First-principles data

Within rev-vdW-DF2//r2SCAN+rVV10, the reaction C3H7O* + H2 → iPrOH + H* at a full inhibitor layer of isopropanol (bound by iPrOH → C3H7O* + ½ H2; 4.0 per nm²) on clean W(110) surface (1.48 nm² cell) (remark: r2SCAN+rVV10 missed its lab check on layers' densities and losses) is found to have a reaction energy (from the separated reactants to the adsorbed products) of 0.25 eV, a reaction energy (from the separated reactants to the separated products) of 0.68 eV and a desorption energy of the gaseous product of 0.43 eV.

Within r2SCAN+rVV10, the reaction Si-H* + RuO4 → Si-(RuO4·H)* on dimerized Si(100)-(2×1) slab bearing one OH per dimer along one side of the row and one H per dimer along the other (1.18 nm² cell) (remark: a structure isn't fully relaxed; its electronic state is in doubt; other bonds change too) is found to have a length of the new H-O bond in the product of 0.97 Å and a length of the new O-Si bond in the product of 1.64 Å.

The reaction [C6H5N]H* + ZrCp(NMe2)3 → [C6H5N]Zr(C5H5)(NMe2)2* + HNMe2 (ZrCp(NMe2)3 = (cyclopentadienyl)tris(dimethylamido)zirconium) at a full inhibitor layer of aniline (bound by aniline + OH* → C6H6N* + H2O; 4.2 per nm²) on amorphous HfO₂ with 6.7×10¹⁴ OH/cm² (1.19 nm² cell, gas at 10 Pa) was studied in transition-state theory on ωB97M-V//r2SCAN+rVV10 (remark: not checked against measurements; from a constrained structure, not a true saddle; one patch of a glass that a learned potential made; with estimated vibrations), where its log10 of the rate constant of the reaction from the adsorbed state in s⁻¹ (250 °C) equals -21.8.

The reaction Ru(PhEt)(Et-chd) → Ru(PhEt)* + Et-chd (Ru(PhEt)(Et-chd) = (1-ethyl-1,4-cyclohexadiene)(ethylbenzene)ruthenium) on F-terminated amorphous Al₂O₃ (7.2 F nm⁻²) (1.11 nm² cell) was studied in optB88-vdW//r2SCAN+rVV10 (remark: r2SCAN+rVV10 missed its lab check on barriers; a higher saddle may lie on the way; a lower path may exist; crowded by its periodic images; one patch of a glass that a learned potential made; the saddle may be that of another motion; the slab has a lower form), where its activation barrier (from the adsorbed state) equals 2.06 eV and its transition-state energy (relative to the separated reactants) equals 0.41 eV.

Within r2SCAN+rVV10, the reaction Ru(EtCp)(NC4H4) → C11H12NRu* + H* (by C-H scission, with the H going to the surface's N; Ru(EtCp)(NC4H4) = (ethylcyclopentadienyl)(pyrrolyl)ruthenium) on pristine TiN(100) (1.16 nm² cell) (remark: crowded by its periodic images) is found to have a Bader charge of the reacting Ti atom at the transition state of 1.87 e, a Bader charge of the reacting N atom at the transition state of -1.74 e, a Bader charge of the reacting C atom at the transition state of -0.42 e and a Bader charge of the reacting H atom at the transition state of 0.35 e.

Within transition-state theory on optB88-vdW//r2SCAN+rVV10, the reaction AlH3(NMe3) → AlH2(NMe3)* + H* (AlH3(NMe3) = trihydrido(trimethylamine)aluminium) at a full inhibitor layer of butanethiol (bound by BuSH → C4H9S* + ½ H2; 6.1 per nm²) on clean Cu(111) surface (1.48 nm² cell, gas at 10 Pa) (remark: not checked against measurements; a surface atom is drawn up, over an unknown barrier; from a constrained structure, not a true saddle; with estimated vibrations) is found to have a log10 of the rate constant of the reaction from the adsorbed state in s⁻¹ (250 °C) of -18.3.

Within RPBE//r2SCAN+rVV10, the reaction Ir(acac)3 → C15H20IrO6* + H* (by C-H scission; Ir(acac)3 = tris(acetylacetonato)iridium) on clean Ru(0001) surface (1.57 nm² cell) (remark: r2SCAN+rVV10 missed its lab check on barriers) is found to have a transition-state energy (relative to the separated reactants) of 1.74 eV.

The reaction Al(iBu)3 → Al(iBu)2* + iBu* (Al(iBu)3 = triisobutylaluminium) at a full inhibitor layer of butanethiol (bound by BuSH → C4H9S* + ½ H2; 5.9 per nm²), less one molecule per cell, on clean Mo(110) surface (1.54 nm² cell, gas at 10 Pa) was studied in transition-state theory on rev-vdW-DF2//r2SCAN+rVV10 (remark: not checked against measurements; a surface atom is drawn up, over an unknown barrier; from a constrained structure, not a true saddle; with estimated vibrations), where its log10 of the rate constant of the reaction from the adsorbed state in s⁻¹ (250 °C) equals -45.4.

Within optB88-vdW//r2SCAN+rVV10, the reaction Ru(tmm)(CO)3 → Ru(tmm)(CO)2* + CO (Ru(tmm)(CO)3 = tricarbonyl(trimethylenemethane)ruthenium) on OCH₃-terminated α-cristobalite SiO₂(101) (4.9 OCH₃/nm²) (1.63 nm² cell) (remark: not checked against measurements) is found to have a reaction energy (from the separated reactants to the adsorbed products) of 0.80 eV, a reaction energy (from the separated reactants to the separated products) of 1.00 eV and a desorption energy of the gaseous product of 0.20 eV.

HfCl4 adsorbed on a full inhibitor layer of (dimethylamino)trimethylsilane (bound by SiMe3(NMe2) → SiC5H14N* + ½ H2; 1.9 per nm²) on uncovered cubic TaN(100) in a distorted form (1.54 nm² cell) was studied in transition-state theory on r2SCAN+rVV10 (remark: not checked against measurements; its electronic state is in doubt; the ideal slab's distortion is peculiar to this cell; with estimated vibrations), where its Arrhenius activation energy of molecular desorption (250 °C) equals 2.66 eV, its log10 of the prefactor of molecular desorption in s⁻¹ (250 °C) equals 18.0, its log10 of the rate constant of molecular desorption in s⁻¹ (150 °C) equals -13.7, its log10 of the rate constant of molecular desorption in s⁻¹ (250 °C) equals -7.6 and its log10 of the rate constant of molecular desorption in s⁻¹ (350 °C) equals -3.5.

Within transition-state theory on rev-vdW-DF2//r2SCAN+rVV10, the reaction HfCl4 → HfCl3* + Cl* at a full inhibitor layer of trimethoxy(propyl)silane (bound by Si(nPr)(OMe)3 → SiC6H15O3* + ½ H2; 1.8 per nm²) on clean Pt(111) surface (1.67 nm² cell, gas at 10 Pa) (remark: not checked against measurements; from a constrained structure, not a true saddle; the top may be a constrained point on the way into the layer; with estimated vibrations) is found to have a log10 of the reverse rate constant in s⁻¹ (250 °C) of 9.0.

The reaction O-H* + Ru(EtCp)2 → O-Ru(EtCp)* + EtCpH (Ru(EtCp)2 = bis(ethylcyclopentadienyl)ruthenium) at a full inhibitor layer of butanethiol (bound by BuSH + OH* → C4H9S* + H2O; 3.8 per nm²), less one molecule per cell, on disordered RuO₂ on Ru(0001) with an OH density of 3.8 nm⁻² (ruthenium native-oxide model) (1.57 nm² cell, gas at 10 Pa) was studied in transition-state theory on rev-vdW-DF2//r2SCAN+rVV10 (remark: not checked against measurements; a spectator ligand has slipped on or left its metal; an unconfirmed saddle; its electronic state is in doubt; one patch of a glass that a learned potential made; the reference layer relaxed to a lower form; with estimated vibrations), where its log10 of the net rate per site in s⁻¹, ignoring competing reactions (150 °C) equals -35.4, its log10 of the net rate per site in s⁻¹, ignoring competing reactions (250 °C) equals -29.0 and its log10 of the net rate per site in s⁻¹, ignoring competing reactions (350 °C) equals -24.6.